Simulation summary

Formula, Space group, Case, Method, Computed maximum bandgap in the neighbourhood of the Fermi energy [eV], Computed HOMO-LUMO gap [eV]
Al4GaP4As, "I-4, #82", -, DFT-PBEsol, 1.429, 1.429
MgK2C2O6, "R-3m, #166", "neutral O-site vacancy (V_O), 44-atom cell", PBEsol0, 5.285, 5.285